DFT results

| Compound | Symmetry | Case | Functional | Remark | Result |
|---|---|---|---|---|---|
| bare (101)-oriented anatase TiO₂ substrate | - | ordered monolayer of the thiol C11H24S (R-SH → RS* + H*, R = undecyl, H* on a surface anion), 2.58 × 10¹⁴ molecules/cm², 1 per cell | optB88-vdW on rev-vdW-DF2 geometries | not checked against measurements; protons moved, so the layer isn't quite the equation's product | reaction energy per molecule (from the uncoated surface and the gas, negative if favourable) -2.11 eV |
| the aqueous conversion of [TiOCl3(H2O)2]⁻ (distorted octahedral, singlet) to [TiOCl3]⁻ (tetrahedral, singlet) | - | balanced by liquid water | ωB97M-V/SMD//B3LYP-D4 with no outer waters | not checked against measurements | standard Gibbs energy change at 25 °C 6.7 kJ/mol |
| MoSi₂ (C11b), (103)[010] symmetric tilt GB, P on Si site | - | 1 solute atom per 0.99 nm² | PBEsol | not checked against measurements | segregation energy from a substitutional site in bulk MoSi2 (negative if bound) (most stable site) 0.00 eV |
| the reaction Ir(cyclo[CCH2CH2CHCHCH2CH2CH])* → Ir* + cyclo[CCH2CH2CHCHCH2CH2CH]* on Ir(111) | - | - | harmonic transition-state theory on RPBE//rev-vdW-DF2 | the barrier may be too low, as DFT didn't follow the whole path; a much lower path may exist; DFT didn't follow the whole path | log10 of the forward rate constant in s⁻¹ (200 °C) -6.8; log10 of the forward rate constant in s⁻¹ (300 °C) -3.2; log10 of the forward rate constant in s⁻¹ (400 °C) -0.7; log10 of the backward rate constant in s⁻¹ (300 °C, per site at unit coverages) 10.0 |
| m-Hf₀.₅Zr₀.₅O₂ (-111) slab in vacuum (P21/c, 5 cation layers) | - | Hf and Zr ordered on alternate planes, bare slab biaxially strained by -1.5% | r2SCAN+rVV10 | not checked against measurements | effective coordination number in cation layer 1 (counted from the face with the higher vacuum level) 5.9; effective coordination number in cation layer 2 (counted from the face with the higher vacuum level) 6.8; effective coordination number in cation layer 3 (counted from the face with the higher vacuum level) 6.8; effective coordination number in cation layer 4 (counted from the face with the higher vacuum level) 6.8; effective coordination number in cation layer 5 (counted from the face with the higher vacuum level) 5.9 |
| (110) surface of molybdenum with a 2×1 superstructure of oxygen in threefold hollows at half-monolayer coverage | - | surface Mo atom (bonded to O and 10 Mo, and to I of the adsorbate; 1.1 Å below the adsorbate-free surface's top heavy atom; one of 4 alike) beside intact adsorbed HfI4, at a coverage of 0.89/nm² | PBEsol ΔSCF on r2SCAN+rVV10 geometries | its lab check passed, but had no case like this | core-level Mo 3d5/2 binding energy (from the Fermi level, calibrated to one measured line) 227.98 eV; core-level Mo 3d5/2 binding-energy shift (relative to the substrate's own line) 0.09 eV |
| gas-phase dissociative electron attachment e⁻ + GaH2(OSiMe3) → GaH2⁻ + OSiMe3 | - | - | r2SCAN-D4//ωB97X-D3(BJ) | not checked against measurements | thermochemical threshold energy at 0 K 3.45 eV |
| gas-phase dissociative electron attachment e⁻ + GeH2Ph → GeHPh + H⁻ | - | - | PBE0-D3(BJ)//ωB97X-D3(BJ) | not checked against measurements | thermochemical threshold energy at 0 K 1.72 eV |
| α-quartz SiO2 | P3221 | Sc on Si's site, in its lowest form at each charge | HSEsol | not checked against measurements | relaxation volume (charge 0) 22.1 Å³ |
| bare TiN(100) | - | bis(ethylcyclopentadienyl)ruthenium adsorbed on a full inhibitor layer of benzenethiol (bound by PhSH → C6H5S* + ½ H2; 2.8 per nm²), 1.78 nm² cell, gas at 10 Pa | transition-state theory on optB88-vdW//r2SCAN+rVV10 | not checked against measurements; with estimated vibrations | log10 of the equilibrium fractional coverage by the intact molecule, ignoring reactions (250 °C) -5.6 |
| a-Si₃N₄ slab terminated by NH₂ (4.3 nm⁻²) and NH (4.3 nm⁻²) | - | reaction N-H* + HfCp(NMe2)3 → N-Hf(C5H5)(NMe2)2* + HNMe2 (HfCp(NMe2)3 = (cyclopentadienyl)tris(dimethylamido)hafnium) at a full inhibitor layer of pivalic acid (bound by tBuCOOH + NH2* → C5H9O2* + NH3; 3.4 per nm²), at a gas pressure of 10 Pa, in a 1.16 nm² simulation cell | transition-state theory on optB88-vdW//r2SCAN+rVV10 | not checked against measurements; from a constrained structure, not a true saddle; its edge-sharing tetrahedra may be unusually reactive; one patch of a glass that a learned potential made; the slab has a lower form; with estimated vibrations | log10 of the rate constant of the reaction from the adsorbed state in s⁻¹ (250 °C) -90.1 |
| layered hexagonal (held flat) GaN with Ca on 16.7% of the cation sites and Ta on 8.33% of the cation sites | - | stress-free, one quasi-random Ga36Ca8Ta4N48 cell | r²SCAN | not checked against measurements | energy relative to the wurtzite phase 331.9 meV per formula unit |
| the gas-phase ion-pair formation e⁻ + 1,3-C4H6 → CH2CHCHCH⁺ (rearranged) + H⁻ + e⁻ | - | parent molecule: 1,3-butadiene | r2SCAN-D4//ωB97X-D3(BJ) | not checked against measurements | thermochemical threshold energy at 0 K 10.92 eV |
| second intermediate along the H₃PO₄-mediated Si–N hydrolysis pathway of an aqueous Si(NH₂)₃-N(SiH₃)₂ cluster representing Si3N4 | - | 3 further explicit waters, etchant at 1 mol/L, associative path; at this point: adduct | B3LYP-D4/C-PCM | - | Si-N distance (bond to the leaving group) 1.751 Å; Si-O distance (new bond) 1.664 Å; angle between the new bond and the bond to the leaving group 115 degrees |
| 2H-WS₂ (P63/mmc) substitutionally doped with arsenic to 5.7×10²⁰ cm⁻³ (1.56% of the sulfur sites) | - | layered crystal in bulk form, neutral dopant superlattice, r2SCAN+rVV10 cell parameters of the undoped host, SOC excluded | r2SCAN on r2SCAN+rVV10 geometries | not checked against measurements | Fermi level below the valence band edge 0.330 eV; Fermi level below the conduction band edge 1.438 eV |
| thallium-doped SiGe (F-43m) with a dopant concentration of 7.3×10²⁰ atoms/cm³ (3.12% of the silicon replaced) | - | neutral dopants arranged periodically in an ordered alloy, fixed undoped r2SCAN cell, without spin-orbit interaction | HSE06 on r2SCAN geometries | not checked against measurements | energy of the conduction valley at L relative to the band edge (undoped host) 0.427 eV; change on doping in the energy of the conduction valley at L relative to the band edge 0.013 eV |
| wurtzite aluminum nitride | #186 | Al on the N site (AlN), charge +3, spin 1/2, about C1 symmetry, nucleus: N with 4 Al at 1.87 to 1.92 Å, 2.8 Å from the atom with the most spin | r2SCAN on HSE06 geometries | this charge is never the stable one; in a test radical the isotropic part was over 25% off the all-electron value | isotropic ¹⁴N hyperfine coupling a 22.9 MHz; axial ¹⁴N hyperfine coupling b (A∥ = a + 2b) 2.91 MHz |
| 2×1-reconstructed Ge(001), otherwise Cl-terminated | - | reaction SiH4(g) → SiH3* + H* (dissociative adsorption) at the two atoms of one dimer (bare Ge and bare Ge), cell cross-section 2.56 nm² parallel to the surface | RPBE//r2SCAN+rVV10 | not checked against measurements; the adsorbed state is at another site | adsorption energy before reaction (negative if bound) 0.15 eV |
| gas-phase dissociation AlCl2(dmae) → AlCl2 + dmae | - | dmae: 2-dimethylaminoethoxo | ωB97M-V//ωB97X-D3(BJ) | not checked against measurements | bond dissociation energy at 0 K 6.20 eV |
| substitutional chlorine impurity (Cl_O) in amorphous InGaZnO₄ | - | fourfold O site in the pristine host, with Zn at 1.91 Å and In at 2.16, 2.16 and 2.29 Å | HISS | a learned potential made the glass; not checked against measurements; one site in one model | reaction energy of filling the O vacancy (negative if favourable) (from ½Cl2, charge 0 when empty and +1 when filled, Fermi level at the conduction band minimum) -1.05 eV; reaction energy of filling the O vacancy (negative if favourable) (from ½Cl2, charge +2 when empty and +1 when filled, Fermi level at the conduction band minimum) -2.61 eV |
| amorphous Al₂O₃ with 7.2 OH/nm² | - | HfCl4 adsorbed on a full inhibitor layer of ethanol (bound by EtOH + OH* → C2H5O* + H2O; 5.4 per nm²), less one molecule per cell,, cell footprint 1.11 nm² | r2SCAN+rVV10 | one patch of a glass that a learned potential made; the slab has a lower form | shortest distance from the molecule's Hf to an inhibitor's O 2.18 Å; height of the precursor's Hf above the undisturbed layer's top heavy atom 0.0 Å; net Bader charge of the adsorbed molecule -0.09 e |
| free pair of neutral titanium and thallium atoms | - | lowest-lying state found, unrestricted orbitals | scalar-relativistic r2SCAN | - | expectation value of S² (0.7 Å apart) 3.77; expectation value of S² (0.8 Å apart) 3.77; expectation value of S² (0.9 Å apart) 3.76; expectation value of S² (1 Å apart) 3.77; expectation value of S² (1.1 Å apart) 3.77; expectation value of S² (1.2 Å apart) 8.76 |
| Mo₃Al | #223 | O at an interstitial site (Oᵢ) | LAK + defect scattering theory | not checked against measurements | residual resistivity in the dilute limit 25.5 μΩ cm per at.% |
| In-Zn-O in the amorphous phase (In:Zn at. ratio 2:1) | - | In atom (bonded to 5 O; to 6 O without the defect; 3.90 Å from the defect) at interstitial H (charge -1; as a hydroxyl; nearest metals In at 2.6 Å, Zn at 2.7 Å, In at 2.7 Å, In at 2.7 Å and Zn at 2.8 Å) | r²SCAN | not checked against measurements; a learned potential made the glass; it may ionize in a larger cell; metals trap two of the electrons, and in HSE06 such forms are almost never as stable as charge +1; without the cell's charged background, about 0.2 eV higher per unit of positive charge; with the core hole its sign may differ | initial-state In 1s binding-energy shift (relative to its element's mean in the defect-free film) -0.02 eV; initial-state In 1s binding-energy shift (relative to the same atom without the defect) 0.14 eV |
| reaction Ti(CH3CH(CH3)O)2* → Ti(CH3CH(CH3)O)(CH3C(CH3)O)* + H* on Al-terminated Al3Ti(110) | - | - | harmonic transition-state theory on rev-vdW-DF2 | this method missed its lab check on barriers; the program warned about an electronic state; the barrier may be too low, as DFT didn't follow the whole path | log10 of the backward rate constant in s⁻¹ (300 °C, per site at unit coverages) 10.7 |
| single Ru adatom on the Cu(100) surface whose outermost layer is one-quarter Sb | - | - | r2SCAN+rVV10 | this method missed its lab check on metal adatoms; the added element's arrangement is assumed; one such structure, met by chance | adsorption energy from the free atom, once it has entered or rearranged the surface -5.701 eV |
| H loss from GeH(NH₂)₃⁺ to give Ge(NH₂)₃⁺ in the gas phase | - | - | ωB97M-V//ωB97X-D3(BJ) | not checked against measurements | dissociation energy at 0 K 0.83 eV |
| gaseous Ni(EtCp)H | - | name: (ethylcyclopentadienyl)hydridonickel | ωB97X-D3(BJ) | - | Hirshfeld charge on the Ni atom 0.20 e; Hirshfeld charge on the ethylcyclopentadienyl ligand -0.03 e; Hirshfeld charge on the lone H on the central Ni -0.17 e; Hirshfeld spin population on the Ni atom 1.62; Hirshfeld spin population on the ethylcyclopentadienyl ligand 0.33; Hirshfeld spin population on the lone H on the central Ni 0.05 |
| the gas-phase dissociation TaO(OH)3⁺ → Ta(OH)3 + O⁺ | - | - | ωB97M-V//ωB97X-D3(BJ) | not checked against measurements | dissociation energy at 0 K 11.65 eV |
| aqueous-phase Si–N bond breaking by NH₃ in silicon nitride modeled by the Si(OH)₃-NHSiH₃ cluster | - | 3 additional explicit water molecules, 1 M etchant, associative mechanism | ωB97M-V/SMD//B3LYP-D4 | this method missed its lab check; ωB97M-V's Si-N barriers are far below those from measured etch rates | Gibbs energy barrier at 25 °C (largest rise from the reactants or any minimum reached first) 80.8 kJ/mol; log10 of the Eyring rate per bond in s⁻¹ (25 °C, 1 mol/L of etchant) -1.4; log10 of the second-order Eyring rate constant per bond in L mol⁻¹ s⁻¹ (25 °C, dilute limit) -1.4 |
| BaMg₂Si₂ | #139 | at the r2SCAN equilibrium geometry | LAK | - | product ρλ of resistivity and mean free path (constant mean free path, along a) 76.5 ×10⁻¹⁶ Ω m²; product ρλ of resistivity and mean free path (constant mean free path, along c) 106 ×10⁻¹⁶ Ω m²; product ρλ of resistivity and mean free path (constant mean free path, from the conductivity's mean over directions) 84.4 ×10⁻¹⁶ Ω m² |
| non-crystalline WO₃ bearing 4.1 surface OH per nm² to mimic the native oxide of W metal in comparison with non-crystalline HfO₂ bearing 6.7 surface OH per nm² | - | initial uptake of tetrakis(dimethylamido)hafnium after the inhibitor butanethiol (100 Pa; a full layer wherever it stays), precursor partial pressure 10 Pa | transition-state theory on rev-vdW-DF2//r2SCAN+rVV10 (no better than guessing on published processes) | this method missed its lab check on sticking probabilities; first steps on ideal surfaces, not a film's selectivity; one patch of a glass that a learned potential made; the limits are for a further step that takes 1 s or no time; this approach missed its lab check on selectivity; uptake on HfO2 may be too low; uptake on oxidised W is rough | lower limit of log10 of the uptake rate on oxidised W over that on HfO2 (150 °C) 0.0; lower limit of log10 of the uptake rate on oxidised W over that on HfO2 (250 °C) 0.3; upper limit of log10 of the uptake rate on oxidised W over that on HfO2 (150 °C) 9.2; upper limit of log10 of the uptake rate on oxidised W over that on HfO2 (250 °C) 9.6 |